At the rMS-RPBEl level, CuSb (P21/m, no. 11) (4 GPa) shows a density of states within about 0.2 eV of the Fermi level of 0.389 states/eV per atom and a mean Fermi velocity of 10.03 10⁵ m/s.
At the r²SCAN level, LaPt2Pb2 (P4/nmm) shows a density of states within about 0.2 eV of the Fermi level of 0.560 states/eV per atom.
At the SCAN level, BaSrCaFeO6 (F-43m, no. 216) shows a density of states within about 0.2 eV of the Fermi level of 0.364 states/eV per atom, a spin polarisation near the Fermi level of -99.95 % and a largest spin moment on one atom of 2.321 μB.
At the r2SCAN+SOC level, Cs2NaZnF6 (Fm-3m, no. 225) (+1% equibiaxial strain in (111)) (remark: doubtful: the average over energy may be far from the value at the Fermi level itself, and can even change the other way) shows a density of states within about 0.2 eV of the Fermi level of 0.921 states/eV per atom.
At the GGA-PBEsol level, Au7Ag2 (P-31m, no. 162) shows a density of states within about 0.2 eV of the Fermi level of 0.247 states/eV per atom.
According to r2SCAN-L, CdY2Cu2 (P4/mbm, no. 127) (at the lattice parameters of MgY2Cu2) has a density of states within about 0.2 eV of the Fermi level of 0.948 states/eV per atom.
According to r2SCAN+rVV10, Al2B2N3As (P3m1, no. 156) (at the lattice parameters of Ga2B2N3As) has a density of states within about 0.2 eV of the Fermi level of 0.160 states/eV per atom.
At the vdW-DF2 level, A15 V3Pd shows a density of states within about 0.2 eV of the Fermi level of 1.647 states/eV per atom.
At the r2SCAN+SOC level, fcc Fe (uniaxial strain ε = -1.5% along [110]) shows a density of states within about 0.2 eV of the Fermi level of 0.804 states/eV per atom, a largest spin moment on one atom of 2.841 μB and a largest orbital moment on one atom, in size of 0.039 μB. Measurements on unstrained Fe (γ (fcc), Fm-3m) find an ordered moment of 0.7 μB (for Fe, approximate, metastable γ-Fe at low temperature).
At the r²SCAN level, TiNiGe (P-62m, no. 189) shows a density of states within about 0.2 eV of the Fermi level of 0.602 states/eV per atom.
According to HSE06, YSc2As3 (I4/mmm, no. 139) has a density of states within about 0.2 eV of the Fermi level of 0.064 states/eV per atom.
At the MN15-L level, CrRh3 (Pm-3m, no. 221) (uniaxial strain ε = +3.6% along [111]) (remark: doubtful) shows a density of states within about 0.2 eV of the Fermi level of 1.095 states/eV per atom, a mean Fermi velocity of 4.388 10⁵ m/s, a spin polarisation near the Fermi level of 24.26 % and a largest spin moment on one atom of 3.562 μB.
According to GAM, NiRh3Co4 (P4mm) has a density of states within about 0.2 eV of the Fermi level of 1.236 states/eV per atom, a spin polarisation near the Fermi level of -42.93 % and a largest spin moment on one atom of 1.927 μB.
At the r²SCAN level, Pt3Au7 (Amm2, no. 38) shows a density of states within about 0.2 eV of the Fermi level of 0.436 states/eV per atom.
At the LDA level, NbSn2S3Se3 (R3) (at 4 GPa) (remark: doubtful: the average over energy may be far from the value at the Fermi level itself, and can even change the other way) shows a density of states within about 0.2 eV of the Fermi level of 0.239 states/eV per atom.
At the r2SCAN+rVV10 level, CuPt4Ni3 (I4/mmm, no. 139) shows a density of states within about 0.2 eV of the Fermi level of 0.826 states/eV per atom, a spin polarisation near the Fermi level of -55.84 % and a largest spin moment on one atom of 1.004 μB.